Computed values

Y₂O₂(O₂) (space group C2/m, #12) was studied in GW (G0W0 from r2SCAN), where its calculated minimum direct band gap equals 6.66 eV, its QP weight at the VBM equals 0.78, its Z factor at the conduction band edge equals 0.83, its calculated band gap with SOC equals 6.49 eV and its calculated lowest direct bandgap including spin-orbit interaction equals 6.66 eV.
Within r2SCAN meta-GGA, BeSeO₃ (space group Pbca, #61) is found to have a calculated minimum direct band gap of 5.11 eV.
C₆H₁₂PON₃ (space group R3m, #160) was studied in r2SCAN+rVV10, where its calculated minimum direct band gap equals 4.50 eV.
Within HSE06 hybrid DFT, Na3In(PO4)2 (space group C2/m) is found to have a calculated minimum direct band gap of 5.68 eV and a calculated band gap with SOC of 5.37 eV.